At the BEEF-vdW level, a (100)-oriented surface of tetragonal YZnNiGe$_2$ [No. 119] (4.0 Å thick) (remark: doubtful) shows a density of states within about 0.2 eV of the Fermi level of 0.405 states/eV per atom.